Simulation summary

According to DFT-PBEsol, AlN$_4$Sc$_2$Y (No. 8) has a mean bond length between the Y site and its 6 nearest neighbours of 2.339 Å.